crystal	space group	case	method	remark	result
4Ha-tantalum diselenide	-	atomically thin sheet, 4 layers	r2SCAN+rVV10	-	density of states within about 0.2 eV of the Fermi level 0.770 states/eV per atom
LaTiAlGe2	I-4m2	-	HSE06 hybrid DFT	-	density of states within about 0.4 eV of the Fermi level 0.499 states/eV per atom
YCuO3	Pbcm	(010) surface, 6.1 Å film	HSE06 hybrid DFT	-	surface energy 1.1 J/m²
TiNi5Si	P4/mmm, no. 123	neutral vacancy on the nickel sublattice (11-fold site), 28-atom cell	r2SCAN meta-GGA	-	density of states within about 0.4 eV of the Fermi level 0.356 states/eV per atom
L12 TiPt3	-	lithium on the platinum site, 1 in 24	optB86b-vdW	-	density of states within about 0.4 eV of the Fermi level 0.877 states/eV per atom
PtCu3Zn4	Pmma, no. 51	neutral carbon in an interstitial position, 32-atom cell	HISS	-	density of states within about 0.4 eV of the Fermi level 0.211 states/eV per atom
Nb2VMo	Fm-3m, no. 225	-	HSE06 hybrid DFT	doubtful: it includes the strain energy of another functional's geometry	formation energy 0.0 eV per atom
Sc2Hf2Zr	R-3m, no. 166	-	optB88-vdW	doubtful: it includes the strain energy of another functional's geometry	formation energy 0.0 eV per atom
ScSbTe3	Pnma	(010) surface, 6.3 Å film	BEEF-vdW	-	electron affinity 4.9 eV
CaRhGeSi2	I4mm, no. 107	neutral vacancy on the calcium sublattice, 25-atom cell, from the pure elements	r2SCAN meta-GGA	-	formation energy 3.5 eV
MgTiAuAg(110)	F-43m, no. 216	9.1 Å film	HSE06 hybrid DFT	-	density of states within about 0.2 eV of the Fermi level 0.468 states/eV per atom
ScPtAgZn	-	thin film exposing the (110) face, about 9 Å thick, with Cd for the outermost Ag	r2SCAN meta-GGA	doubtful	density of states within about 0.2 eV of the Fermi level 0.581 states/eV per atom
Cd3Zn2S2Se3	R3m, no. 160	-	r2SCAN+D3(BJ)	doubtful: it includes the strain energy of another functional's geometry	formation energy -0.8 eV per atom
TiPtS3Se	Cm, no. 8	neutral vacancy on the platinum sublattice, 36-atom cell, from the pure elements	DFT-LDA	doubtful: it includes the strain energy of another functional's geometry	formation energy 2.8 eV
Al5As4Sb	C2/m, no. 12	-	DFT (PBEsol)	-	volume 19 Å³ per atom
MoNi2Si3(11-20)	R3m, no. 160	3.7 Å film	r2SCAN meta-GGA	-	mean distance to the nearest neighbour 2.258 Å; distance between the film's outermost nuclei 2.402 Å; shortest distance between two atoms 2.207 Å
MnAu3	P63/mmc	-	DFT (PBEsol)	not the ground state	formation energy 0.0 eV per atom
L21 ZrCu2In(110)	-	6.7 Å film	r2SCAN+SOC	-	surface energy 1.6 J/m²
NiO2	R-3m	-	PBEsol+DMFT	-	largest lasting moment of a d shell in the paramagnet 0.000 μB; largest instantaneous moment of a d shell 1.191 μB
YRuRhSn	F-43m, no. 216	-	r2SCAN meta-GGA	-	density of states within about 0.2 eV of the Fermi level 0.137 states/eV per atom
Cd3SSe2	P3m1, no. 156	-	B3LYP	-	computed widest gap near the Fermi level 1.824 eV; computed gap between filled and empty levels 1.824 eV
La2AgAuGa4	Amm2, no. 38	-	PET-OMat-S (machine-learned potential)	-	shear modulus (Hill average) 38.17 GPa; Young's modulus (Hill average) 96.59 GPa; highest zone-centre vibration of the computed cell 198.0 cm⁻¹; energy of mixing from LaAuGa2 and LaAgGa2 in the Cmcm structure 2.661 meV/atom; Poisson's ratio (Hill average) 0.265; longitudinal speed of sound in a polycrystal 3.798 km/s
Zr2TiPd5	I4/mmm, no. 139	-	HSE06 hybrid DFT	doubtful: it includes the strain energy of another functional's geometry	formation energy -0.9 eV per atom
NaMgCuF6	P312	neutral Cu interstitial, 27-atom cell, from the pure elements	r2SCAN+rVV10	-	formation energy -2.0 eV
Ga3NAsSb(010)	Imm2, no. 44	3.9 Å film	MACE-MPA-0 (machine-learned potential)	-	surface energy 0.3 J/m²
RbICl(100)	P-1, no. 2	13.7 Å film	SevenNet-0 (machine-learned potential)	-	surface energy 0.1 J/m²
FePd6Cu2	Fmmm, no. 69	-	EAM (force field)	-	volume 14 Å³ per atom
K2PbSnAs2(11-20)	P3m1, no. 156	4.2 Å film	HISS+SOC	-	computed band gap 1.4 eV
La5FeAg2(100)	Pbam, no. 55	9.1 Å film	vdW-DF3-opt2	-	work function 3.0 eV
PbBiO2F	P2_1/m, no. 11	-	DFT (PBEsol)	-	volume 18 Å³ per atom
Cu2NiO3(010)	Pmmn, no. 59	9.3 Å film	r2SCAN meta-GGA	not the ground state; doubtful: it includes the strain energy of another functional's geometry	surface energy 1.3 J/m²
Pd2In3Pb	Fmm2, no. 42	-	r2SCAN meta-GGA	-	bulk modulus 84 GPa